DFT results

compound  functional  remark  bond dissociation enthalpy at 298 K [kJ/mol]
gas-phase reaction SiF3(NHEt) → SiF3 + NHEt  r2SCAN-D4//PBE0-D3(BJ)  not checked against measurements  436.1